amorphous phase of In-Ga-Zn-O with 5:1:6 cation stoichiometry, O atom (bonded to 2 In, 1 Ga and 1 Zn; 3.37 Å from the defect) at an O vacancy with one H 2.6 Å away (charge -1; as H on metal; the missing O was bonded to 2 In and 2 Zn; the metals nearest to the vacant site are In at 1.6 Å, In at 1.9 Å, Zn at 2.6 Å, Zn at 2.7 Å and Zn at 2.9 Å) by DFT (r2SCAN) (remark: not checked against measurements; a learned potential made the glass; it may ionize in a larger cell; metals trap two of the electrons, and in HSE06 such forms are almost never as stable as charge +1; without the cell's charged background, about 0.2 eV higher per unit of positive charge; with the core hole its sign may differ) → initial-state O 1s binding-energy shift (relative to its element's mean in the defect-free film) -0.25 eV, initial-state O 1s binding-energy shift (relative to the same atom without the defect) -0.36 eV
the aqueous conversion of [Sn(C6H4O2)2(H2O)2] (distorted octahedral, singlet, ligand bound by 4 phenolic O) to [Sn(C6H4O2)2(H2O)3] (pentagonal bipyramidal, singlet, ligand bound by 4 phenolic O), balanced by liquid water; ligand, in any protonation state: catecholate by LC-ωPBE-D3(BJ)/SMD//B3LYP-D4 with no outer waters (remark: not checked against measurements) → standard Gibbs energy change at 25 °C 33.4 kJ/mol